Simulation summary

Calculations on Cu(CH3N(CH3)CH2C(CH3)O) adsorbed on Al/Cu-terminated η2-CuAl(001) (axes b < c < a) with rev-vdW-DF2 yield a nearest-neighbour distance from adsorbate Cu to surface Cu of 2.40 Å, a shortest Cu–Al bond length between adsorbate and surface of 2.45 Å, a shortest C–Al bond length between adsorbate and surface of 2.15 Å, a shortest O–Al bond length between adsorbate and surface of 1.77 Å, a d_max(C-C) within the adsorbate of 1.54 Å and a d(C–O) in the adsorbate of 1.42 Å.